SrCa3Si4 (space group Pmm2)
functional: DFT-r2SCAN
reflectance (450 nm): 40 %
reflectance (550 nm): 40 %
reflectance (633 nm): 35 %
reflectance (650 nm): 34 %

Mo3SCl7 (space group Cm)
functional: r2SCAN+U+rVV10
volume: 24 Å³/atom

PuNa2RbF6 (space group R3)
functional: r2SCAN shifted to the HSE06 gap
onset of direct absorption at 1 per μm: 4.33 eV
calculated onset above band gap: 0.57 eV
onset of direct absorption at 10 per μm: 6.77 eV
direct absorption at 589 nm: 0.00 per μm
efficiency of an ideal solar cell 0.5 μm thick by direct absorption: 0.1 %

Rh2GeSb (space group P2_1/m)
functional: DFT-r2SCAN
mean Bader basin volume (Rh): 17.2 Å³
mean Bader basin volume (Ge): 14.6 Å³
mean Bader basin volume (Sb): 18.8 Å³

Ti2CuTe4 (space group Fd-3m)
functional: r2SCAN+rVV10
shear modulus: 24.8 GPa
Young's modulus: 66.0 GPa
Poisson ratio: 0.33
density: 6.16 g/cm³
hydrostatic bulk modulus: 65.6 GPa
universal anisotropy index: 0.02

Al3V2Ti (space group Cmmm)
functional: DFT-r2SCAN
volume: 15 Å³/atom

Ni13Mg2Ca3 (space group R-3m)
functional: DFT-r2SCAN
log moment slope with log volume: 1.98
hydrostatic bulk modulus: 120 GPa

Sr3GeI8 (space group C222)
functional: r2SCAN+rVV10
electrons per atom (filled shells, Ge 4s): 2.0
band centre from the valence band top (filled shells, Ge 4s): -6.17 eV
electrons per atom (filled shells, Ge 4p): 1.8
electrons per atom (filled shells, I 5p): 5.6
band centre from the valence band top (filled shells, I 5p): -1.44 eV

AuRh3Zr4 (space group Imm2)
functional: DFT-r2SCAN
resistivity times mean free path along worst axis: 17.6 ×10⁻¹⁶ Ω m²

Ga8Ag3Mg2 (space group C2/m)
functional: DFT-r2SCAN
interband ε2 (3 eV): 13
interband ε2 (5 eV): 3.1

NbTe2I2 (space group C2/m)
functional: r2SCAN+rVV10
volume: 33 Å³/atom

Ir4RhLa2B4 (space group Fmmm)
functional: DFT-r2SCAN
colour CIELAB (L*): 75
colour CIELAB (a*): -1
colour CIELAB (b*): 4
colour CIELAB (C*): 4

TiNbPtAl (space group Pmmm)
functional: DFT-r2SCAN
quadrupole coupling size (Nb): 15.4 MHz
highest NQR line (Nb): 2.41 MHz
field gradient Vzz (Al): -1.94 ×10²¹ V/m²
field gradient's asymmetry (Al): 0.31
quadrupole coupling size (Al): 6.88 MHz
highest NQR line (Al): 2.02 MHz

NiSrSi2 (space group R-3m)
functional: DFT-r2SCAN
electrons per atom (filled shells, Ni 3d): 8.9
band centre from the Fermi level (filled shells, Ni 3d): -2.46 eV
electrons per atom (filled shells, Si 3p): 3.2
band centre from the Fermi level (filled shells, Si 3p): -3.43 eV

SnCuCoHf (space group F-43m)
functional: DFT-r2SCAN
elastic constant (C11): 180 GPa
elastic constant (C12): 137 GPa
elastic constant (C44): 81.7 GPa

La3BiMn8O20 (space group Pm)
functional: r2SCAN+U
formation energy: -2.4 eV/atom

In2Pd3Sc2 (space group R-3m)
functional: DFT-r2SCAN
field gradient Vzz (Sc): 4.20 ×10²¹ V/m²
field gradient's asymmetry (Sc): 0.00
quadrupole coupling size (Sc): 22.3 MHz
highest NQR line (Sc): 4.78 MHz
field gradient Vzz (In): -8.46 ×10²¹ V/m²
field gradient's asymmetry (In): 0.00

RhMoV2 (space group Cmcm)
functional: DFT-r2SCAN
unscreened plasma energy of free electrons: 4.24 eV
least unscreened plasma energy over polarisations: 4.10 eV
lowest plasmon: 10.93 eV
plasmonic quality −ε1/ε2 at 633 nm: 0.06
sunlight absorbed by an opaque piece: 34 %
daylight through a 10 nm film: 11 %

ordered Rb0.875Na0.125Ge (space group Pa-3)
functional: DFT-r2SCAN
field gradient Vzz (Na): -2.11 ×10²¹ V/m²
field gradient's asymmetry (Na): 0.00
quadrupole coupling size (Na): 5.31 MHz
highest NQR line (Na): 2.66 MHz

Sr2Pt7AlP3 (space group I-4m2)
functional: DFT-r2SCAN
absorption of a small sphere in water (400 to 700 nm): 18 μm²/μm³
absorption of a small sphere in water (700 to 1350 nm): 4.8 μm²/μm³

Pu3K4CsO12 (space group C2/m)
functional: r2SCAN+U
energy above hull: 71 meV/atom
density: 5.91 g/cm³

CH8N4O4S (space group P-1)
functional: r2SCAN+rVV10
electron density of states mass: 13 m_e
effective density of conduction states at 300 K: 1.2e+21 per cm³
distance to the next conduction band: 0.00 eV
hole mass: 14 m_e
hole density of states mass: 16 m_e
effective density of valence states at 300 K: 1.5e+21 per cm³

Rh8Zn (space group I4/mmm)
functional: DFT-r2SCAN
unscreened plasma energy of free electrons: 4.89 eV
least unscreened plasma energy over polarisations: 4.79 eV
lowest plasmon: 8.67 eV
plasmonic quality −ε1/ε2 at 633 nm: 0.95
sunlight absorbed by an opaque piece: 20 %
daylight through a 10 nm film: 12 %

K3IO5 (space group P4/nmm)
functional: DFT-HSE06
calculated least direct gap: 3.26 eV
calculated band gap with spin-orbit coupling: 3.26 eV
calculated least direct gap with spin-orbit coupling: 3.26 eV

Cu2Si2As3P (space group C2)
functional: DFT-r2SCAN
field gradient Vzz (P): 4.66 ×10²¹ V/m²
field gradient's asymmetry (P): 0.80

CdAgCl3 (space group C2/m)
functional: r2SCAN+rVV10
formation energy: -1.1 eV/atom

UGaSr2O6 (space group P2_1/c)
functional: r2SCAN+U shifted to the HSE06 gap
refractive index at long wavelengths: 1.98
electronic permittivity: 3.91
refractive index at 589 nm: 2.01
birefringence at long wavelengths: 0.012
birefringence at 589 nm: 0.013
Abbe number: 40

V3Ti3Li4Sb2O16 (space group P1), 121Sb Mössbauer resonance
functional: DFT-r2SCAN
mean isomer shift against InSb: -7.03 mm/s

EuBaI4 (space group C2/c)
functional: r2SCAN+rVV10
formation energy: -1.9 eV/atom

C12H22CaO14 (calcium gluconate) (space group C2)
functional: r2SCAN+rVV10
electron mass within layers: 5.9 m_e
electron density of states mass: 5.5 m_e
effective density of conduction states at 300 K: 3.2e+20 per cm³
distance to the next conduction band: 0.04 eV
hole mass: 5.5 m_e
hole mass within layers: 3.7 m_e

Pt3RhFe2 (space group Cmmm)
functional: DFT-r2SCAN
colour CIELAB (L*): 84
colour CIELAB (a*): 0.00
colour CIELAB (b*): 0.00
colour CIELAB (C*): 0.00

Ru4NiZr5 (space group P4/mmm)
functional: DFT-r2SCAN
resistivity times mean free path along worst axis: 29.7 ×10⁻¹⁶ Ω m²